Compound & Symmetry & Case & Method & Remark & Result & experiment \\
\hline
TeSe$_{5}$ & #5 & - & GLLB-SC & doubtful & hole mass (harmonic mean over directions) 0.200 m_e & - \\
ScInGa$_{2}$O$_{6}$ & #146 & - & r²SCAN & doubtful & hole mass (harmonic mean over directions) 1.875 m_e & - \\
defect chalcopyrite ZnGa2Se4 & I-4 & - & PBEsol & - & hole mass (harmonic mean over directions) 0.266 m_e; highest zone-centre vibration of the computed cell 253.6 cm⁻¹ & - \\
As$_{2}$Te$_{3}$ & #12 & - & r2SCAN+D3(BJ) & doubtful: the gap is so narrow that the bands may be inverted & hole mass (harmonic mean over directions) 0.111 m_e & hole mass 0.5 m_e \\
rhombohedral Bi$_{2}$Se$_{3}$ & - & two-dimensional crystal, 2 layers & PBEsol+D3 & - & hole mass (harmonic mean over directions) 0.402 m_e & - \\
ScIn$_{2}$Al$_{3}$N$_{6}$ & #157 & - & PBEsol & doubtful & hole mass (harmonic mean over directions) 2.761 m_e & - \\
CdHgZnS3 & Imm2 & - & LDA & - & hole mass (harmonic mean over directions) 0.186 m_e; shear modulus (Hill average) 21.56 GPa; Young's modulus (Hill average) 58.90 GPa & - \\
BaPb$_{3}$S$_{2}$O$_{10}$ & #8 & - & PBE & - & hole mass (harmonic mean over directions) 2.579 m_e; energy of mixing from Pb2SO5 and Ba2SO5 in the C2/m structure -30.74 meV/atom & - \\